According to r²SCAN+D3(BJ), TeO3 (R-3c) (-1.6% uniaxial strain along [0001]) has a computed smallest direct gap of 2.155 eV. At the evGW0@r²SCAN level, AlBN2 (R3m, No. 160) (+1.5% [1-100]/[0001] shear strain) shows a computed smallest direct gap of 5.478 eV.